Simulation summary

| Compound | Space group | Functional | Enthalpy of formation [eV atom⁻¹] | experiment |
|---|---|---|---|---|
| γ-molybdenum monocarbide | - | DFT (r2SCAN) | -0.21 | formation enthalpy -8.4 kJ/mol (simple hexagonal, 298 K) |
| Hf3Sn3S2Se10 | Cm, no. 8 | rev-vdW-DF2 | -0.83 | - |